Simulation summary

Formula  Symmetry  Theory  Result
tetragonal TaFe2Rh  P4/mmm  r2SCAN meta-GGA  ρλ product along the least favorable axis 13.1 ×10⁻¹⁶ Ω m²; transport spin polarisation -56 %
triclinic Cu2InAlSe2S2  P1  r2SCAN meta-GGA  elastic modulus c24 -1.3 GPa; elastic modulus c25 0.1 GPa; elastic modulus c26 -0.7 GPa; elastic modulus c34 -1.3 GPa; elastic modulus c35 0.2 GPa; elastic modulus c36 0.0 GPa
tetragonal CaAgAs  P4/nmm  r2SCAN meta-GGA  electron effective mass mn* (density of states) 0.064 m_e; CB effective density of states at 300 K 4.1e+17 cm^-3; ΔE to next CB 0.59 eV; effective mass of a hole (m*h) 0.25 m_e; density of states effective mass of holes 0.52 m_e; effective DOS Nv (T = 300 K) 9.3e+18 cm^-3
Rb2Ca2NpO6  C2/m  r2SCAN+U  net magnetic moment μ 0.09 Bohr magnetons per atom